DFT results

With DFT (PBEsol), we obtain for the (001) face of Ag5Al6 (C2/m, #12) (slab thickness = 13.3 Å) a calculated band gap of 0.00 eV. With HSE03, we obtain for the (110) face of Zr3ZnO (Cmcm, #63) (slab thickness = 12.9 Å) a calculated band gap of 0.00 eV. With HSE06 hybrid DFT, we obtain for the (100) face of KMnCl3 (P4/mbm, #127) (slab thickness = 10.3 Å) (remark: not the ground state) a calculated band gap of 4.13 eV. Calculations on the (11-20) face of CaScPt2Ga2 (P-3m1, #164) (slab thickness = 6.6 Å) with HSE12s yield a calculated band gap of 0.00 eV. With HSE06 hybrid DFT, we obtain for a slab cut parallel to the (010) plane of InPd4Sb3 (thickness: approx. 11 Å, indexing: ordered cell, substitution: Bi for outermost Sb) a calculated band gap of 0.00 eV. Calculations on a nanosheet of ReTe2 (P-1, #2) (layer count 1) with HSE12 yield a calculated band gap of 1.71 eV. Calculations on scheelite-type GdVO4 with HSE12s yield a calculated band gap of 4.68 eV. With HSE06 hybrid DFT, we obtain for the (11-20) face of Th2N2S (P-3m1, #164) (slab thickness = 4.0 Å) a calculated band gap of 2.39 eV. With HSEsol, we obtain for the (001) surface of ZnO (Pbca) (8.4 Å film) a calculated band gap of 2.75 eV. As measured, bulk ZnO (hexagonal) has a band gap of 3.2 eV (300 K, direct). With HSE06 hybrid DFT, we obtain for SrPb2Te3 (C2/m, #12) a calculated band gap of 1.71 eV. With LDA+U, we obtain for Hf2Ti4SiGeO16 (Immm, #71) a calculated band gap of 1.99 eV. Calculations on Pd5Ni2 (I4/mmm, #139) with r2SCAN+SOC yield a calculated band gap of 0.00 eV. Calculations on the (001) face of La2NiS (Cmcm, #63) (slab thickness = 8.2 Å) with HISS yield a calculated band gap of 0.00 eV. Calculations on Li3SbO4 (P2/c, #13) with r2SCAN meta-GGA yield a calculated band gap of 4.06 eV. Calculations on the (11-20) face of CaLaNi4Ge2 (P-6m2, #187) (slab thickness = 10.2 Å) with HSEsol yield a calculated band gap of 0.00 eV. Calculations on the (110) face of Fe6PtPdNi2 (P4mm, #99) (slab thickness = 7.5 Å) with r2SCAN meta-GGA yield a calculated band gap of 0.00 eV. With WC, we obtain for GeSiC (I41md) a calculated band gap of 0.00 eV. Calculations on a (101) film of Sc5Pd4Al (about 10 Å thick ({510} on the underlying cubic axes)) with DFT (PBEsol) yield a calculated band gap of 0.00 eV. With r2SCAN+SOC, we obtain for the (0001) surface of TaPd3 (P63/mmc) (11.5 Å film) a calculated band gap of 0.00 eV. Calculations on Cu6Pd2Sn3 (C2/m, #12) with r2SCAN meta-GGA yield a calculated band gap of 0.00 eV. With vdW-DF3-opt1, we obtain for a sheet of TaNiTe2 (Pmna) (2 layers) a calculated band gap of 0.00 eV. Calculations on the (001) surface of Pd5Ag2 (C2/c) (10.7 Å film) with r2SCAN+rVV10 yield a calculated band gap of 0.00 eV. Calculations on the (100) face of Ti2Ni2Al (P4/mbm, #127) (slab thickness = 6.7 Å) with HSE12s yield a calculated band gap of 0.00 eV. Calculations on the (110) surface of MgCu2SiS2Se2 (Fmm2) (8.3 Å film) with DFT-LDA yield a calculated band gap of 0.67 eV.